Calculated properties

Within MACE-MPA-0 (machine-learned potential), W<sub>2</sub>GeSiO<sub>8</sub> in No. 65 (remark: without LO-TO splitting) is found to have a highest-frequency Γ mode without LO–TO splitting of 799 cm⁻¹.